Computed values

At the r2SCAN meta-GGA level, Pt$_6$PdSc (P4/mmm) shows an average atomic basin volume of scandium from Bader analysis of 8.9 Å³, an average atomic basin volume of palladium from Bader analysis of 13.8 Å³ and an average atomic basin volume of platinum from Bader analysis of 16.8 Å³.